PBEsol predicts that Bi₃SbTe₂ (space group C2/c) has an electronic density of states near the Fermi level (within about 0.4 eV) of 0.589 states/eV per atom.
r2SCAN predicts that LaAu₂Ge₂ (space group I4/mmm) has an electronic density of states near the Fermi level (within about 0.4 eV) of 0.277 states/eV per atom.
HSE06 gives Hf₂Ni₂Sn (100) (space group P4₂/mnm) (t_film = 14.0 Å) an electronic density of states near the Fermi level (within about 0.4 eV) of 0.428 states/eV per atom.
SOGGA gives Ti₄MoAl₃ (space group P4/mmm) an electronic density of states near the Fermi level (within about 0.4 eV) of 0.860 states/eV per atom.
r2SCAN gives Pt3Sn4 (space group R-3m) an electronic density of states near the Fermi level (within about 0.4 eV) of 0.308 states/eV per atom.
PBEsol predicts that a Cs substitutional on Ba in BaSi₂ (barium disilicide) (space group P6/mmm) (6.25% Cs doping) has an electronic density of states near the Fermi level (within about 0.4 eV) of 0.513 states/eV per atom.
PBEsol gives AgIn₂ (space group Fm3̄m) (remark: doubtful) an electronic density of states near the Fermi level (within about 0.4 eV) of 0.341 states/eV per atom.
AM05 gives a neutral Pt vacancy (site 3 of 4) in Pt9InSn2 (space group P4/mmm) (24-atom cell) an electronic density of states near the Fermi level (within about 0.4 eV) of 0.509 states/eV per atom.